Calculated properties

AlMnPt₂ [P4/mmm, no. 123] by PET-OMat-S (machine-learned potential) (remark: not the ground state) => shear modulus (Hill average) 68.22 GPa, Young's modulus (Hill average) 180.7 GPa, elastic constant C11 266.7 GPa, elastic constant C12 100.6 GPa, elastic constant C13 142.1 GPa, elastic constant C33 236.8 GPa
Al₄AsN₂P [Cc, no. 9] by r2SCAN meta-GGA => density 3.342 g/cm³, mean distance to the nearest neighbour 2.026 Å, lattice constant a 6.906 Å, lattice constant b 12.49 Å, lattice constant c 6.554 Å, β of the conventional cell 121.8 °